T-phase (P42/nmc) ZrO2 (112) film with 7 layers of metal ions and vacuum on both sides, 3.6 x 3.6 x 5.2 Å reference cell for hkl, uncovered surfaces by r²SCAN+rVV10 (remark: not checked against measurements) -> surface formation energy (mean of both faces) 1.90 J/m², total energy relative to the bulk m-phase (P21/c) 686.1 meV per cation, total energy of the corresponding bulk phase relative to the bulk m-phase (P21/c) 60.9 meV per cation, size of the vacuum-level shift from one face to the other 0.00 eV
a free-standing (100) film of 7 cation layers cut from polar orthorhombic (Pca21) HfO2, polar axis c, bare by r²SCAN+rVV10 (remark: not checked against measurements) -> surface formation energy (mean of both faces) 1.99 J/m², total energy relative to the bulk m-phase (P21/c) 492.9 meV per cation, total energy of the corresponding bulk phase relative to the bulk m-phase (P21/c) 44.8 meV per cation, size of the vacuum-level shift from one face to the other 0.01 eV
substrate-free Hf0.5Zr0.5O2 film 6 cation layers thick, cut parallel to the (010) plane of the monoclinic P21/c crystal, alternate-plane Hf/Zr ordering, ε_biaxial = +3%, bare surfaces by r²SCAN on r²SCAN+rVV10 geometries (remark: not checked against measurements) -> surface formation energy (mean of both faces, relative to the equally strained crystal) 1.78 J/m², energy with respect to strain-free monoclinic bulk (P21/c) 556.9 meV per cation, E_bulk(parent crystal, same strain) − E_bulk(monoclinic P21/c, unstrained) 36.3 meV per cation, size of the vacuum-level shift from one face to the other 0.08 eV